compound	space group	system	method	result
In$_3$AlGaAs$_5$	#8	-1% [010] uniaxial strain	PBEsol	average volume per atom 25.7 Å³/atom
HfSiO4	C2	at 4 GPa	optB88-vdW	conduction-band effective mass 1.16 mₑ